Simulation summary

Q: What does r2SCAN+rVV10//rev-vdW-DF2 give for CHCHCHCH(ads) on HfN(100) with Hf/N termination (remark: the same calculation in rev-vdW-DF2 missed its lab check)?
A: The E_f (vs. CH4(g), H2(g)) is 4.18 eV.

Q: What does PBEsol on rescaled r2SCAN geometries give for sulfur at an interstitial site in wolfram in Pm-3n (S2 partial pressure of 1 bar, provided no compound precipitates) (remark: not checked against measurements)?
A: The common logarithm of the equilibrium S-to-host atom ratio in solid solution at 100 °C is -43.4, the common logarithm of the equilibrium S-to-host atom ratio in solid solution at 400 °C is -26.5 and the common logarithm of the equilibrium S-to-host atom ratio in solid solution at 800 °C is -18.6.

Task: estimate the RPBE//rev-vdW-DF2 result for the reaction Pt(CH2CHCH2)2* → Pt(CH2CHCH2)(CH2CHCH)* + H* on Pt(111) (remark: this method puts whole depositions too far uphill).
Answer: reaction energy with each species adsorbed separately 0.11 eV

Q: What does HSE06 hybrid DFT give for (N_O + F) near the a-SiO2/a-InGaZnO4 interface (model 2) (z = 1.5 Å into amorphous InGaZnO4, with z = 0 at interface 1) (remark: one site in one model; the defect moves or rebonds away from this site; its depth differs with its charge; this method missed its lab check)?
A: The isotropic 14N hyperfine parameter at the most spin-polarized atom in charge state +3 is 45.3 MHz.

Task: estimate the r2SCAN meta-GGA result for an O atom (bonded to 4 In at 2.09 to 2.27 Å) in amorphous In-Ga-Zn oxide (In:Ga:Zn = 4:1:1) (defect-free, quenched sample 7) (remark: such values missed their lab check; a learned potential made the glass).
Answer: ¹⁷O C_Q -1.55 MHz and EFG asymmetry parameter η 0.69

Task: estimate the r2SCAN+rVV10 result for the reaction Si-O + H2S → Si-SH + H-O of one molecule with one Si-O bond in amorphous La2Si2O7 (at one 1.66 Å bond picked as typical, with the attacked Si bonded to 4 O, and the leaving O to 2 Si at an angle of 118° to the bond, with the molecule beside it, before it reacts) (remark: a learned potential made the glass; other bonds change too).
Answer: net Bader charge of the silicon atom under attack 3.22 e, QTAIM charge of the leaving O atom -1.65 e, partial charge (Bader) on the molecule's S -0.03 e and Bader charge of the transferred hydrogen 0.06 e

Task: estimate the LAK on r2SCAN geometries result for an O atom (bonded to 3 Ga; to 4 Ga without the defect; 2.19 Å from the defect) at an O vacancy (charge +2; the missing O was bonded to 3 Ga; nearest metals Ga at 2.1 Å, Ga at 2.1 Å, Ga at 2.2 Å, Ga at 3.1 Å and Ga at 3.1 Å) in Ga2O3 in the amorphous phase (remark: such values missed their lab check; a learned potential made the glass).
Answer: ¹⁷O C_Q 3.79 MHz

Task: estimate the DD-PBE0 on HSE06 geometries result for the carbon-gallium pair (C_O–Ga_Al) in α-aluminium oxide (0 charge state, S = 1, near-C1 symmetry).
Answer: spin population summed over all Al atoms 0.17 electrons, spin population summed over all C atoms 1.44 electrons, spin population summed over all Ga atoms 0.02 electrons and spin population summed over all O atoms 0.36 electrons

Task: estimate the PBEsol on rescaled r2SCAN geometries result for a free-standing 0.61 nm diameter [10-10] nanowire of Ni2Al3 in P-3m1 (15 atoms per repeat, as Al9Ni6).
Answer: electronic density of states at the Fermi energy, N(EF) 0.268 states/(eV atom)

Task: estimate the r2SCAN+rVV10 result for the etch step CH2F2(g) → CH2F (on 1 Ge) + F (on 1 Si) (CH2F2 breaking its C-F bond) on bare (100) surface of Si0.5Ge0.5, p(2×2) reconstructed with tilted dimers (computational cell spanning 1.22 nm² in the surface plane) (remark: not checked against measurements; one random arrangement of the alloy).
Answer: forward barrier from the adsorbed state 0.24 eV, TS energy relative to isolated reactants -0.04 eV, energy barrier for the reverse reaction 2.49 eV and overall barrier height (largest energy of any state relative to any preceding state) 0.24 eV

Task: estimate the rev-vdW-DF2 result for CH3NC(CH2)NCH3* → CH3NCNCH3* + CH2* on Cl-precovered, Si-terminated CoSi2(111) (5.4 Cl/nm²) (1.12 nm² of surface per periodic cell) (remark: this method missed its lab check on clean surfaces' barriers; the surface itself rearranges; the layer rearranges into a lower form than its reference; the layer has a lower arrangement that the search missed; counts from the reactant's rearranged layer; the barrier may be too low, as DFT didn't follow the whole path).
Answer: reaction barrier measured from the adsorbed reactant 1.06 eV and activation barrier for the back reaction starting from separately adsorbed products 1.17 eV

Task: estimate the LDA + Kubo-Greenwood on PBEsol geometries result for antisite mixing between the sublattices of platinum dialuminide in Fm-3m (S_LRO = 0.74, versus 1 for the ordered crystal and 0 for random site occupancy, static ions, orientational average) (remark: not checked against measurements; spin-orbit coupling, which is left out, would probably raise it).
Answer: residual (zero-temperature) resistivity 42.3 micro-ohm cm

Task: estimate the r2SCAN meta-GGA result for the fluorine-titanium pair (F_O–Ti_Hf) in baddeleyite-type hafnium dioxide (defect charge +1, O site with CN = 3, host d(O–Hf) = 2.04–2.14 Å) (remark: such values missed their lab check).
Answer: ΔEB(O 1s) w.r.t. perfect bulk (initial-state approx., 1 atom, 3.1 Å from defect center) 0.22 eV, ΔEB(O 1s) w.r.t. perfect bulk (initial-state approx., 1 atom, 3.2 Å from defect center) 0.21 eV, initial-state O 1s core-level shift (CLS) in binding energy vs. pristine bulk, mean over 2 atoms 3.3 Å from the defect centre 0.24 eV, ΔEB(O 1s) w.r.t. perfect bulk (initial-state approx., 1 atom, 3.5 Å from defect center) 0.39 eV and ΔEB(O 1s) w.r.t. perfect bulk (initial-state approx., 1 atom, 5.2 Å from defect center) 0.37 eV

Task: estimate the rev-vdW-DF2 on r2SCAN+rVV10 geometries result for one H2 molecule in amorphous WO3 (at one cell's bottleneck, centred 3.17 Å from the nearest atom of the undisturbed glass, closest contact H to O 3.09 Å) (remark: not checked against measurements; a learned potential made the glass; its cells are open ones, with large voids; a lower path may be missing; the top is approximate, as no saddle converged).
Answer: permeation energy barrier ΔE_perm (top of the easiest pathway through the glass, with the free gas as zero) -0.06 eV and activation energy for diffusion, from the most stable site to the top of the easiest path through the glass 0.04 eV

Task: estimate the RPBE on r2SCAN geometries result for Mn_i diffusion in vanadium mononitride in P-6m2 (remark: not checked against measurements; a lower path may be missing).
Answer: diffusion barrier along [001] 1.74 eV, upper bound on the 3D migration barrier 2.08 eV and dissolution energy of Mn at the rate-limiting saddle point (reference: bulk manganese) 9.17 eV

Task: estimate the harmonic transition-state theory on RPBE//rev-vdW-DF2 result for the Langmuir–Hinshelwood step RhCl(PF3)2* + Al(CH3)2* → Al(CH3)2Cl* + Rh(PF3)2* on Rh(100) (remark: a ligand is bound by another atom than usual).
Answer: log10 of the reverse reaction rate per site in s⁻¹ at unit coverages and 300 °C 13.0